Simulation summary

cubic GaCoRuV (F-43m, #216) was studied in MACE-MPA-0 (machine-learned potential), where its bulk modulus equals 212 GPa. monoclinic AgCu5O2 (Cm, #8) was studied in MACE-MPA-0 (machine-learned potential), where its bulk modulus equals 95 GPa.